formula	system	theory	remark	coadsorption energy of the two molecules prior to reaction (negative when bound) [eV]	overall reaction energy, from separated reactants to separated products [eV]	best-site reaction energy including product desorption, from separated reactants to separated products (best of the sites found) [eV]	reaction energy ΔE, separated reactants → adsorbed products (before desorption) [eV]	energy required to desorb the gaseous product [eV]
hydroxylated α-cristobalite SiO₂(101) with 4.9 single silanols per nm²	reaction O-H* + SiMe3Cl + NMe3 → O-SiMe3* + NMe3·HCl (first ligand exchange), 1.63 nm² surface cell	RPBE//r²SCAN+rVV10	not checked against measurements	-0.20	-0.34	-0.31	0.19	-0.53